Experimentally, unstrained Sr2TiO4 (I4/mmm) has a density of 4.7 g/cm³. Experimentally, unstrained Sr2TiO4 (tetragonal layered perovskite, I4/mmm) has a = 3.876, c = 12.561 Å (powder, from SrCO3 + TiO(OH)2, annealed 1100 C, X-ray diffraction). Within DFT (r2SCAN), Ruddlesden-Popper Sr2TiO4 (#139) (under biaxial strain of +0.75% in the (100) plane) is found to have a lattice parameter c of 12.68 angstrom, a density of 4.957 g/cm^3, a mean distance to the closest neighbouring atom of 2.118 angstrom, a shortest Ti nearest-neighbour distance of 1.936 angstrom, a longest center-to-vertex distance in the Ti coordination polyhedron of 1.995 angstrom and an εzz (z normal to the (100) plane) of -0.421 %.
V2RuFe (#123) (under biaxial strain of +0.8% in the (100) plane) was studied in DFT-PBEsol, where its lattice parameter c equals 5.822 angstrom, its density equals 8.644 g/cm^3, its mean distance to the closest neighbouring atom equals 2.504 angstrom, its shortest Fe nearest-neighbour distance equals 2.480 angstrom, its longest center-to-vertex distance in the Fe coordination polyhedron equals 2.480 angstrom and its εzz (z normal to the (100) plane) equals -0.848 %.
In the lab, unstrained Mn3TeO6 (Mg3TeO6 type, R-3) shows a = 8.875, c = 10.68 Å (X-ray diffraction) and a density of 5.31 g/cm³ (X-ray density). Within DFT-PBEsol, Mn3TeO6 (#148) (uniaxial [11-20] strain of +0.5%) is found to have a lattice parameter c of 10.67 angstrom, a density of 5.359 g/cm^3, a mean distance to the closest neighbouring atom of 1.994 angstrom, a shortest O nearest-neighbour distance of 1.956 angstrom, a longest center-to-vertex distance in the O coordination polyhedron of 2.391 angstrom and an average lateral strain of -0.179 %.
InAlPSb (P-4m2) (-2% uniaxial strain along [100]) was studied in DFT-PBEsol, where its lattice parameter c equals 12.14 angstrom, its density equals 4.564 g/cm^3, its mean distance to the closest neighbouring atom equals 2.531 angstrom, its shortest Al nearest-neighbour distance equals 2.438 angstrom, its longest center-to-vertex distance in the Al coordination polyhedron equals 2.630 angstrom and its average lateral strain equals 0.569 %.
Within DFT-PBEsol, Ti2Ta2Ru5Ni (#99) (uniaxial [100] strain of -1.2%) is found to have a lattice parameter c of 14.85 angstrom, a density of 11.93 g/cm^3, a mean distance to the closest neighbouring atom of 2.613 angstrom, a shortest Ni nearest-neighbour distance of 2.531 angstrom, a longest center-to-vertex distance in the Ni coordination polyhedron of 3.122 angstrom and an average lateral strain of 0.403 %.
In experiments on Na3Bi (P63/mmc), a = 5.448, c = 9.655 Å (Na3As type). Within DFT (r2SCAN), hexagonal Na3Bi (#194) (remark: doubtful) is found to have a lattice parameter c of 9.624 angstrom.
SnMoS2Se2 (#156) (under biaxial strain of -0.8% in the (0001) plane) was studied in PBE+D3(BJ) (remark: doubtful), where its lattice parameter c equals 12.25 angstrom and its εzz (z normal to the (0001) plane) equals 0.568 %.
Y5Pb3 (P63/mcm) (+3% biaxial strain in the (10-10) plane) was studied in DFT (r2SCAN), where its lattice parameter c equals 6.860 angstrom, its density equals 7.199 g/cm^3, its mean distance to the closest neighbouring atom equals 3.150 angstrom, its shortest Y nearest-neighbour distance equals 3.083 angstrom, its longest center-to-vertex distance in the Y coordination polyhedron equals 4.068 angstrom and its εzz (z normal to the (10-10) plane) equals -1.440 %.